Calculated properties

We ran PBEsol on F at an interstitial site in B3 aluminum arsenide (charge -1) and found that its distance from F to As (the 2nd to 5th nearest As) is 2.93 Å, its stretching force constant between F and As (the 2nd to 5th nearest As) is 1.8 eV/Å², its distance from F to As (the 6th nearest As) is 3.10 Å and its stretching force constant between F and As (the 6th nearest As) is 1.0 eV/Å².